Simulation summary

crystal	method	Nb–H bond distance (reacting bond, first reactant) [Å]	Mayer bond index for the Nb-H bond that reacts in the first reactant	net charge on the Nb atom in reactant 1 by Hirshfeld partitioning [e]
gas-phase abstraction NbH3Cp2 + NH2 → NbH2Cp2 + NH3	ωB97X-D3(BJ)	1.74	0.85	0.41